Simulation summary

Formula & Space group & Theory & C$_{abs}$/V of a small sphere in water (400–700 nm) [μm²/μm³] & C$_{abs}$/V of a small sphere in water (700–1350 nm) [μm²/μm³] \\
\hline
Sc$_{8}$Ru$_{2}$Ag & Imm2, No. 44 & r²SCAN & 14 & 4.4 \\
Mg3IrGa3Ge2 & P-62m & r²SCAN & 10 & 5.8 \\
famatinite (Cu$_{3}$SbS$_{4}$) & - & r²SCAN & 9.4 & 7.3 \\
AlHf$_{4}$N$_{3}$ & P6$_{3}$/mmc, No. 194 & r²SCAN & 17 & 3.9 \\